{"formula": "TlCr5S8", "sg": "C2/m", "case": "neutral Cr vacancy (site 2 of 3), 28-atom cell, from the pure elements", "xc": "PBEsol", "remark": "not the ground state; doubtful: it relaxed to a cell whose proportions differ from the given one's by over 8%", "formation energy E_f [eV]": 2.1}
{"formula": "Y3Au2Al", "sg": "P4/mmm", "case": "neutral Al-on-Au antisite defect, supercell size: 24 atoms", "xc": "WC", "electronic density of states near the Fermi level (within about 0.4 eV) [states/eV per atom]": 0.657}
{"formula": "NaP", "sg": "P212121", "case": "(001) surface, 5.0 Å film", "xc": "PBEsol", "theoretical smallest valence-to-conduction band gap at the same k-point [eV]": 1.316}
{"formula": "FrRbK2Br2Cl2", "sg": "P2/m", "xc": "MS1", "average volume per atom [Å³/atom]": 40}
{"formula": "Rb2ZrClBr5", "sg": "I4mm", "case": "Se on the Cl site, 1/4 substitution", "xc": "PBEsol", "remark": "doubtful: the cell's symmetry or starting geometry may have kept it from a lower structure", "ΔE_sub [eV]": 3.0}
{"formula": "MnSc2FeO6", "sg": "R-3", "xc": "r²SCAN", "remark": "not the ground state", "formation energy [eV per atom]": -2.7}
{"formula": "Sc3GaO6", "sg": "R-3", "xc": "M05", "theoretical widest gap in the density of states around E_F [eV]": 7.157, "theoretical electronic gap between occupied and empty levels [eV]": 7.157}
{"formula": "ScZrNi2", "sg": "Fm-3m", "case": "(110) surface, 11.1 Å film", "xc": "GAM", "electronic density of states near the Fermi level (within about 0.2 eV) [states/eV per atom]": 0.967}
{"formula": "NbIr5Ga4 (110) surface", "sg": "P4/mmm", "case": "6.2 Å thick film", "xc": "r²SCAN", "⟨d_NN⟩ [Å]": 2.557, "film thickness (nucleus to nucleus) [Å]": 4.704, "shortest interatomic distance [Å]": 2.470}
{"formula": "W3Al8", "sg": "C2/m", "case": "(100) surface, 4.5 Å film", "xc": "r²SCAN", "surface energy σ [J m-2]": 2.2}
{"formula": "Cu2CdI4", "sg": "Fmm2", "xc": "HLE16", "m_e* [m₀]": 0.62}
{"formula": "Zn6S3Se2Te", "sg": "Cm", "case": "neutral Te-on-S antisite (site 1 of 3), 36-atom cell, from the pure elements", "xc": "r2SCAN+D3(BJ)-ATM", "formation energy E_f [eV]": 1.2}
{"formula": "CoNi3Cu2 (0001) surface", "sg": "P-3m1", "case": "18.2 Å thick film", "xc": "r²SCAN", "surface energy σ [J m-2]": 2.3}
{"formula": "SrCa5O6 (010) surface", "sg": "C2/m", "case": "10.3 Å thick film", "xc": "HSE06", "surface energy σ [J m-2]": 1.6}
{"formula": "Bi2InO4F (010) surface", "sg": "C2/m", "case": "6.8 Å thick film", "xc": "vdW-DF-cx", "IP [eV]": 6.0}
{"formula": "Sr3As2", "sg": "P-3m1", "experiment": "Sr3As2 (phase not stated): formation enthalpy -147.3 kcal/mol (298 K)", "xc": "PET-OMat-S (machine-learned potential)", "remark": "doubtful: it relaxed to a cell whose proportions differ from the given one's by over 8%", "formation energy [eV per atom]": -1.1}